Q: What does DFT (LDA) give for a ScVSn2(100) slab (No. 31) (4.2 Å film)?
A: The work function φ is 4.25 eV.

Task: estimate the DFT-PBE result for a substitutional ruthenium impurity at the cobalt site (Ru_Co) (site 3 of 4) in ordered CoGe0.125Si0.875 (No. 146) (6.25% Ru).
Answer: cell length a 6.322 angstrom, lattice parameter c 15.57 angstrom, avg. dopant–NN distance (13 neighbors) 2.605 angstrom and lattice volume change on a per-atom basis 1.531 %

Task: estimate the r2SCAN+rVV10 result for the neutral selenium vacancy (V_Se) (site 3 of 7) in ordered W0.75Mo0.25Se1.75Te0.25 (No. 8) (24-atom cell, from the pure elements) (remark: doubtful: it includes the strain energy of another functional's geometry).
Answer: defect formation energy 3.73 eV

Q: What does SevenNet-l3i5 (machine-learned potential) give for the neutral selenium vacancy (V_Se) (next to 3 Fe and 3 Mn) in Mn2FeSSe2 (No. 156) (24-atom cell, from the pure elements)?
A: The defect formation energy is 1.10 eV.